Simulation summary

When the reaction C4H4N* + H2 → pyrrole + H* at a full inhibitor layer of pyrrole (bound by pyrrole → C4H4N* + ½ H2; 3.9 per nm²) on TiN(100) (clean surface) (lateral cell area: 1.78 nm²) is calculated with r²SCAN+rVV10, the H-N distance at the transition state (a bond that the reaction forms) is 1.92 Å, the H-H distance at the transition state (a bond that the reaction breaks) is 0.77 Å, the N-Ti distance at the transition state (a bond that the reaction breaks) is 2.78 Å, the C-Ti distance at the transition state (a bond that the reaction breaks) is 2.59 Å, the lower bound on the transition state's imaginary frequency is 94 cm-1 and the zero-point correction to the transition-state energy (relative to the separated reactants) is 0.13 eV. We ran r²SCAN+rVV10 on the reaction C6H6N* + NH3 → aniline + NH2* at a full inhibitor layer of aniline (bound by aniline → C6H6N* + ½ H2; 2.7 per nm²) on bare W(110) slab (lateral cell area: 1.48 nm²) and found that its H-N distance at the transition state (a bond that the reaction forms) is 1.21 Å, its N-H distance at the transition state (a bond that the reaction breaks) is 1.37 Å, its N-W distance at the transition state (a bond that the reaction breaks, shorter of two) is 2.20 Å, its N-W distance at the transition state (a bond that the reaction breaks, longer of two) is 3.37 Å, its C-W distance at the transition state (a bond that the reaction breaks, shortest of 11) is 2.17 Å and its C-W distance at the transition state (a bond that the reaction breaks, longest of 11) is 3.11 Å.